Task: estimate the hybrid DFT (HSE06) result for a neutral Ta-on-Nb antisite (next to 8 Nb) in TaNb2 (space group Cmmm) (24-atom cell).
Answer: density of states within about 0.4 eV of the Fermi level 1.161 states/eV per atom

Q: What does DFT-PBEsol give for hexagonal Ag3 As2 Ca3 Sb1 (space group P-62m)?
A: The energy of formation is -0.8 eV/atom.